Calculated properties

Calculations on gaseous SnMe3F (name: fluorotrimethyltin) with ωB97M-V without VV10//ωB97X-D3(BJ) yield a dipole moment of 3.24 D. Calculations on gaseous NbHF4 with ωB97X-D3(BJ) yield a dipole moment of 0.09 D. With PBE0-D3(BJ), we obtain for gaseous [Zn(OSiMe3)2]2 a dipole moment of 0.03 D, a HOMO energy of -7.45 eV, a calculated HOMO-LUMO gap of 6.41 eV, a zero-point energy of 1211.5 kJ/mol, a standard entropy at 298 K of 987 J/(mol K) and a harmonic wavenumber of the strongest infrared band of 883 cm-1. Calculations on gaseous Ru(OSi(NH2)3)(C2H5)(CO)2 with ωB97X-D3(BJ) yield a dipole moment of 3.95 D. With PBE0-D3(BJ), we obtain for gaseous [V(nPr)4]2 (remark: a ground state's spin is unsure) a dipole moment of 0.26 D, a HOMO energy of -6.06 eV, a calculated HOMO-LUMO gap of 4.24 eV, a zero-point energy of 1934.8 kJ/mol, a standard entropy at 298 K of 1061 J/(mol K) and a harmonic wavenumber of the strongest infrared band of 3115 cm-1. Calculations on gaseous RuF2(NH2) (name: amidodifluororuthenium) with ωB97M-V without VV10//ωB97X-D3(BJ) (remark: a ground state's spin is unsure) yield a dipole moment of 3.90 D. With ωB97M-V without VV10//ωB97X-D3(BJ), we obtain for gaseous Sn(NCO)4 (name: tetrakis(isocyanato)tin) a dipole moment of 0.47 D. With PBE0-D3(BJ), we obtain for gaseous InH2I a dipole moment of 2.31 D, a HOMO energy of -7.32 eV, a calculated HOMO-LUMO gap of 5.22 eV, a zero-point energy of 32.2 kJ/mol, a standard entropy at 298 K of 295 J/(mol K) and a harmonic wavenumber of the strongest infrared band of 567 cm-1. Calculations on gaseous Ti(OH) (name: hydroxotitanium) with ωB97M-V without VV10//ωB97X-D3(BJ) (remark: a ground state's spin is unsure) yield a dipole moment of 1.31 D. Calculations on gaseous CH2C≡CH (name: propargyl radical) with ωB97M-V without VV10//ωB97X-D3(BJ) yield a dipole moment of 0.11 D. Calculations on gaseous Cu3(C5ClF6N2)3 (C5ClF6N2 has SMILES FC(F)(F)c1n[n-]c(C(F)(F)F)c1Cl) (from the crystal with space group P-1, 2 formula units per primitive cell, an ordered model of a disordered crystal) with rev-vdW-DF2 yield a dipole moment of 0.03 D and a mean Cu-N bond length of 1.853 Å. With scalar-relativistic r²SCAN, we obtain for a free pair of neutral helium and chromium atoms (sign convention: + for a positive Cr end, state: lowest found) a dipole moment (0.25 Å apart) of 0.30 D, a dipole moment (0.3 Å apart) of 0.36 D, a dipole moment (0.35 Å apart) of 0.46 D, a dipole moment (0.4 Å apart) of 0.59 D, a dipole moment (0.45 Å apart) of 1.58 D and a dipole moment (0.5 Å apart) of 1.77 D. With ωB97M-V without VV10//ωB97X-D3(BJ), we obtain for gaseous SeMe (name: methylselenium) a dipole moment of 1.43 D. Calculations on gaseous CuMe2 (name: dimethylcopper) with ωB97M-V without VV10//ωB97X-D3(BJ) yield a dipole moment of 1.15 D. Calculations on gaseous AcOnBu (name: butyl acetate) with ωB97M-V without VV10//ωB97X-D3(BJ) yield a dipole moment of 2.14 D and a mean static electronic polarizability of 12.5 Å³. With PBE0-D3(BJ), we obtain for gaseous SiMe3(CF3) a dipole moment of 3.09 D, a HOMO energy of -8.81 eV, a calculated HOMO-LUMO gap of 8.47 eV, a zero-point energy of 328.3 kJ/mol, a standard entropy at 298 K of 418 J/(mol K) and a harmonic wavenumber of the strongest infrared band of 1104 cm-1. Calculations on gaseous HfH3 with PBE0-D3(BJ) yield a dipole moment of 0.67 D, a HOMO energy of -5.43 eV, a calculated HOMO-LUMO gap of 3.48 eV, a zero-point energy of 39.3 kJ/mol, a standard entropy at 298 K of 249 J/(mol K) and a harmonic wavenumber of the strongest infrared band of 1674 cm-1. With ωB97M-V without VV10//ωB97X-D3(BJ), we obtain for gaseous HfO(OH) (name: hydroxooxohafnium) a dipole moment of 3.49 D. With scalar-relativistic r²SCAN, we obtain for a free pair of neutral sodium and lutetium atoms (sign convention: + for a positive Lu end, state: lowest found) a dipole moment (0.6 Å apart) of 0.90 D, a dipole moment (0.7 Å apart) of -0.71 D, a dipole moment (0.8 Å apart) of -0.43 D, a dipole moment (0.9 Å apart) of -0.54 D, a dipole moment (1 Å apart) of -0.39 D and a dipole moment (1.1 Å apart) of -0.25 D. Calculations on gaseous Fe(acac)2 (acac: acetylacetonato) with PBE0-D3(BJ) yield a dipole moment of 0.00 D, a HOMO energy of -5.48 eV, a calculated HOMO-LUMO gap of 4.32 eV, a zero-point energy of 592.1 kJ/mol, a standard entropy at 298 K of 568 J/(mol K) and a harmonic wavenumber of the strongest infrared band of 1629 cm-1. With ωB97X-D3(BJ), we obtain for gaseous Rh(acac)(cod) (acac: acetylacetonate, cod: 1,5-cyclooctadiene) a dipole moment of 0.47 D. Calculations on gaseous Ru(C9H12)(C6H10)(CO) (C9H12 has SMILES C1=CC2CC=CC(C1)C2, C6H10 has SMILES C=C(C)C(=C)C) (from the crystal with space group P-1, 2 formula units per primitive cell) with rev-vdW-DF2 yield a dipole moment of 2.97 D and a mean Ru-C bond length of 2.186 Å. Calculations on gaseous BH2(OSiMe3) (name: (trimethylsiloxy)borane) with ωB97M-V without VV10//ωB97X-D3(BJ) yield a dipole moment of 1.78 D. Calculations on gaseous Ni(CO)2 with PBE0-D3(BJ) yield a dipole moment of 1.18 D, a HOMO energy of -6.76 eV, a calculated HOMO-LUMO gap of 4.55 eV, a zero-point energy of 41.0 kJ/mol, a standard entropy at 298 K of 310 J/(mol K) and a harmonic wavenumber of the strongest infrared band of 2100 cm-1. With ωB97M-V without VV10//ωB97X-D3(BJ), we obtain for gaseous Zr(NMe2)2 (name: bis(dimethylamido)zirconium) (remark: a ground state's spin is unsure; spin-contaminated) a dipole moment of 0.54 D. Calculations on gaseous Co(CH3N(CH3)CH2CHN(CH3)CH3)Cl2 with ωB97X-D3(BJ) (remark: spin-contaminated) yield a dipole moment of 6.86 D. With ωB97X-D3(BJ), we obtain for gaseous Ta((CH3)3CNH)F4 a dipole moment of 3.71 D. Calculations on gaseous RuS3 (name: ruthenium trisulfide) with ωB97M-V without VV10//ωB97X-D3(BJ) yield a dipole moment of 0.00 D. Calculations on gaseous ScCl2(OtBu) with PBE0-D3(BJ) yield a dipole moment of 3.78 D, a HOMO energy of -8.42 eV, a calculated HOMO-LUMO gap of 6.01 eV, a zero-point energy of 335.9 kJ/mol, a standard entropy at 298 K of 464 J/(mol K) and a harmonic wavenumber of the strongest infrared band of 1083 cm-1. With ωB97M-V without VV10//ωB97X-D3(BJ), we obtain for gaseous CrF5 (name: chromium pentafluoride) a dipole moment of 0.54 D. Calculations on gaseous PFBr (name: bromofluorophosphorus) with ωB97M-V without VV10//ωB97X-D3(BJ) yield a dipole moment of 0.82 D. With PBE0-D3(BJ), we obtain for gaseous HN(CH3)2 a dipole moment of 0.96 D, a HOMO energy of -6.40 eV, a calculated HOMO-LUMO gap of 6.26 eV, a zero-point energy of 243.0 kJ/mol and a standard entropy at 298 K of 271 J/(mol K).